First-principles data

compound	symmetry	case	theory	remark	result
aluminum nitride	-	Al-site Ga paired with a N-site vacancy	r²SCAN	-	transition level ε(2+/3+) measured from the VBM 0.18 eV; transition level ε(+/2+) measured from the VBM 0.30 eV; transition level ε(0/+) measured from the VBM 3.41 eV; transition level ε(−/0) measured from the VBM 3.96 eV; transition level ε(2−/−) measured from the VBM 4.52 eV
Cs3YP2O8	P2_1, monoclinic	O-site F, 2a position with (x, y, z) = (0.43, 0.32, 0.99)	r2SCAN with HSE06 band edges	-	transition level ε(−/+) measured from the VBM 4.14 eV; transition level ε(−/+) measured down from the CBM 2.12 eV
GdAl0.25Ga0.75O3	Pnma, orthorhombic	substitutionally disordered alloy	r²SCAN	-	cell volume per atom 11.0 A^3/atom
WCu2O4	P-1, triclinic	W-site Ta, crystallographic site 2i, (x, y, z) = (0.49, 0.07, 0.82)	DD-RSH-CAM	further charges may be stable	transition level ε(−/0) measured from the VBM 2.21 eV; transition level ε(−/0) measured down from the CBM 1.03 eV
rock-salt InSe	Fm-3m	(111) surface, ending in half a plane of In over Se	r²SCAN	-	outward shift δz of outer In atoms with respect to mid-slab -0.03 Å
Pt2RbS3	R-3m, rhombohedral	S-site P	r2SCAN with HSE06 band edges	-	full width at half maximum of the emission band at room temperature for hole capture at charge -1 0.34 eV
SrLaCuSe3	Cmcm	(130) surface, ending in Cu over SrSe, from the bulk band edges	HSE06	-	ionization potential (IP) 4.72 eV
Ga0.867B0.133N	P63mc	random alloy	r²SCAN	-	formation energy -0.63 eV/atom